With DFT (LDA), we obtain for a neutral Hf vacancy (site 3 of 3) in Hf3ZrSe8 (P2/m) (24-atom cell, from the pure elements) (remark: doubtful: it includes the strain energy of another functional's geometry) a formation energy of 7.10 eV. With DFT (PBE), we obtain for bcc In(110) (15.7 Å thick layer) (remark: doubtful: it includes the strain energy of another functional's geometry) a surface energy per unit area of 0.25 J/m^2. Experimentally, In (I4/mmm) has a mean surface energy of 0.674 J/m² (high temperature, near melting point). Calculations on Ag3 Cs1 S2(100) (C2/m) (7.3 Å thick layer) with PBE+D4 (remark: doubtful: it includes the strain energy of another functional's geometry) yield a surface energy per unit area of 0.63 J/m^2. Calculations on the (100) surface of MnGaGe (P4/nmm) (5.9 Å film) with DFT (PBE) yield an average nearest-neighbor distance of 2.519 Å, a vertical distance between the film's topmost and bottommost nuclei of 4.444 Å and a minimum nearest-neighbour distance of 2.454 Å. Calculations on tetragonal InTe (I4/mcm) with DFT (PBE) yield a heat of formation of -0.29 eV/atom. In the lab, it shows a formation enthalpy of -17.2 kcal/mol, or -0.373 eV/atom (298 K). Calculations on ordered Mg0.25Cd0.5Zn0.25S (Pm) (-1.2% biaxial strain in the (001) plane ({10-10} of the parent hexagonal lattice)) with r2SCAN0 yield a calculated widest band gap in the vicinity of the Fermi level of 3.846 eV and a calculated ε(lowest unoccupied) − ε(highest occupied) of 3.846 eV. With DFT (PBEsol), we obtain for Br3 Cs2 Na1(11-20) (P-3m1) (9.5 Å thick layer) a surface energy per unit area of 0.14 J/m^2. Calculations on Cd1 Pb1 Te2 (R-3m) with DFT (LDA) (remark: doubtful: it includes the strain energy of another functional's geometry) yield a heat of formation of -0.26 eV/atom.